## melt-quenched amorphous O₀.₆₆₆₇Hf₀.₃₃₃₃, substitutional iron on the hafnium site
DFT-HSE06 results
remark: this method failed its lab check; a learned potential made the glass; often metastable
SD of the (-2/-3) level above E_V over sites: 0.36 eV

## melt-quenched amorphous O₀.₆Sr₀.₂Ti₀.₂, interstitial aluminum
DFT-HSE06 results
remark: this method failed its lab check; a learned potential made the glass; the carrier often lies away from the defect
SD of the (+3/+2) level above E_V over sites: 0.31 eV
SD of the (+2/+1) level above E_V over sites: 0.17 eV
SD of the (+3/+1) level above E_V over sites: 0.10 eV

## melt-quenched amorphous Al₀.₅N₀.₅, substitutional tellurium on the aluminum site
DFT-HSE06 results
remark: this method failed its lab check in oxides; a learned potential made the glass
SD of the (+3/+2) level above E_V over sites: 0.41 eV
SD of the (+3/+1) level above E_V over sites: 0.26 eV

## amorphous Si3N4, Ni on Si's site
DFT-HSE06 results
remark: this method failed its lab check in oxides; a learned potential made the glass
SD of the (-1/-2) level above E_V over sites: 0.25 eV
SD of the (-2/-3) level above E_V over sites: 0.11 eV

## melt-quenched amorphous O₀.₆₆₆₇Ti₀.₃₃₃₃, interstitial cobalt
DFT-HSE06 results
remark: this method failed its lab check; a learned potential made the glass; the carrier often lies away from the defect
SD of the (+4/+3) level above E_V over sites: 0.32 eV
SD of the (+4/+2) level above E_V over sites: 0.13 eV

## melt-quenched amorphous O₀.₆Zn₀.₂Sn₀.₂, substitutional manganese on the tin site
DFT-HSE06 results
remark: this method failed its lab check; a learned potential made the glass
SD of the (0/-1) level above E_V over sites: 0.27 eV

## melt-quenched amorphous O₀.₄₅₄₅Hf₀.₁₈₁₈Si₀.₁₈₁₈N₀.₁₈₁₈, substitutional selenium on the oxygen site
DFT-HSE06 results
remark: this method failed its lab check in oxides; a learned potential made the glass; the carrier often lies away from the defect
SD of the (0/-1) level above E_V over sites: 0.37 eV

## amorphous Nb2O5, interstitial Ni
DFT-HSE06 results
remark: this method failed its lab check; a learned potential made the glass; the carrier often lies away from the defect
SD of the (+4/+3) level above E_V over sites: 0.20 eV
SD of the (+4/+2) level above E_V over sites: 0.15 eV